Simulation summary

1. an O vacancy near the interface of amorphous Al2O3 on amorphous SiO2, 1.2 Å into the amorphous Al2O3 from interface 2, at a site bonded to 2 Al: TASK (remark: one site in one model; includes a wider rearrangement of the stack; not converged with the cell's size; a lower structure may be missing; the same calculation in HSE06 missed its lab check) ε(+2/0) − E_VBM, a-Al₂O₃ 2.09 eV